HSE run on RuGa2Al6 (space group P-62m, #189) (remark: without LO-TO splitting) finished: highest zone-center phonon = 333 cm⁻¹
WC run on Pt2Al3 (space group P-3m1, #164), -1.2% uniaxial strain along [0001] finished: calculated band gap = 0.00 eV
PET-OMat-S (machine-learned potential) run on La3YAu4Sn4 (space group C2/m, #12) finished: lowest optical phonon at the zone centre (negative if imaginary) = -49.63 cm⁻¹
HSE run on VO2 (vanadium dioxide) (space group Cmcm, #63), +2.25% biaxial strain in the (001) plane finished: magnetic moment = 0.33 μB per atom
HSE run on Ca3Ga2O6 (space group I4/mmm, #139), +1% uniaxial strain along [100] finished: calculated smallest direct gap = 4.073 eV, median energy of the optical transitions = 10.34 eV
GGA-PBEsol run on rutile tin dioxide finished: shear modulus (Hill average) = 87.76 GPa, Young's modulus (Hill average) = 228.2 GPa, energy relative to the Pbca structure = -57.33 meV/atom, Poisson's ratio (Hill average) = 0.300, longitudinal speed of sound in a polycrystal = 6.710 km/s, transverse speed of sound in a polycrystal = 3.585 km/s; vs measured: shear modulus = 101.7 GPa, Young's modulus = 263 GPa (298 K), Poisson's ratio = 0.29 (298 K), longitudinal speed of sound = 6.95 km/s (cassiterite), transverse speed of sound = 3.84 km/s (rutile)
HSE run on Ti3Co3IrAl (space group C2221) finished: magnetic moment = 0.37 μB per atom
MVS run on Fe3CoN4 (space group P-43m, #215) finished: reflectance at 589 nm = 68.42 %, refractive index at 589 nm = 2.633, extinction coefficient at 589 nm = 4.489, refractive index at 193 nm = 1.229, extinction coefficient at 193 nm = 1.684